* β-Si3N4 (0001) slab with 6.0 surface NH2 and 6.0 surface NH per square nanometer, etch step (*N)SiF3 + H(g) → *NH + SiF3(g) (H• breaking the last Si-N back bond, from the N side; once the site has reacted with 2 HF), periodic surface cell, 1.50 nm² in area: r²SCAN+rVV10 length of the newly formed N-H bond in the product 1.01 Å